rSCAN run on NbW2MoS8 (space group Pmm2, no. 25), neutral Nb self-interstitial (Nb(i)), 24-atom cell (remark: doubtful: the cells may differ in a second way, such as a distortion that only some of them made, so their differences needn't come from the stated change) finished: density of states within about 0.4 eV of the Fermi level = 0.258 states/eV per atom
r2SCAN+SOC run on Au2GaTe3 (space group Cc, no. 9) finished: density of states within about 0.4 eV of the Fermi level = 0.370 states/eV per atom